Computed values

Crystal; Symmetry; Method; Remark; Result
Ni5O6; C2/m; r2SCAN+U; the magnetic order is undecided; "largest atomic magnetic moment 1.66 μB; saturation magnetisation μ_0M_s 0.22 T; lowest energy among non-FM spin configurations, referenced to FM -46 meV per magnetic atom"
BaCrF5; P212121; r2SCAN meta-GGA; -; "largest atomic magnetic moment 2.36 μB; saturation magnetisation μ_0M_s 0.00 T; lowest energy among non-FM spin configurations, referenced to FM -2 meV per magnetic atom"
Sc10In3Te3; P-62m; r2SCAN meta-GGA; -; "largest atomic magnetic moment 0.24 μB; saturation magnetisation μ_0M_s 0.00 T; modulus of the electron spin polarization P(E_F) 0.00 %; lowest energy among non-FM spin configurations, referenced to FM -5 meV per magnetic atom"
antipovite (Cu5O2(PO4)2); -; r2SCAN+U; -; "largest atomic magnetic moment 0.70 μB; saturation magnetisation μ_0M_s 0.00 T; lowest energy among non-FM spin configurations, referenced to FM -16 meV per magnetic atom"
Cs3P2; C2/c; HSEsol; -; "largest atomic magnetic moment 0.14 μB; saturation magnetisation μ_0M_s 0.06 T"
Ag2V2O7; P-1; r2SCANh; -; "largest atomic magnetic moment 0.49 μB; saturation magnetisation μ_0M_s 0.00 T; lowest energy among non-FM spin configurations, referenced to FM -172 meV per magnetic atom"
NdCu3Ni4O12; Im-3; r2SCAN meta-GGA; 4f moments left out; "largest atomic magnetic moment 0.92 μB; saturation magnetisation μ_0M_s 0.25 T; modulus of the electron spin polarization P(E_F) 100 %; lowest energy among non-FM spin configurations, referenced to FM 19 meV per magnetic atom"
UNi2Sn2; I4/mmm; r2SCAN meta-GGA; -; "largest atomic magnetic moment 2.69 μB; saturation magnetisation μ_0M_s 0.00 T; modulus of the electron spin polarization P(E_F) 0.00 %; lowest energy among non-FM spin configurations, referenced to FM -207 meV per magnetic atom"
Rb2CrO3; C2/c; r2SCAN meta-GGA; the magnetic order is undecided; "largest atomic magnetic moment 1.55 μB; saturation magnetisation μ_0M_s 0.23 T; lowest energy among non-FM spin configurations, referenced to FM 0.0 meV per magnetic atom"
HfMn3; I4mm; r2SCAN meta-GGA; -; "largest atomic magnetic moment 3.73 μB; saturation magnetisation μ_0M_s 0.00 T; modulus of the electron spin polarization P(E_F) 0.00 %; lowest energy among non-FM spin configurations, referenced to FM -48 meV per magnetic atom"
NbV3O8; Pmma; r2SCAN+U; -; "largest atomic magnetic moment 1.42 μB; saturation magnetisation μ_0M_s 0.37 T"
K3V3O8; P-3m1; r2SCAN meta-GGA; -; "largest atomic magnetic moment 1.41 μB; saturation magnetisation μ_0M_s 0.00 T"